formula, symmetry, functional, cohesive energy with spin-orbit coupling [eV/atom], expt.
La6CoPt2, P21/c, r2SCAN, 4.81, -
IrS2, P-1, r2SCAN+rVV10, 4.74, IrS2 (Pnma): cohesive energy = 4.77 eV per atom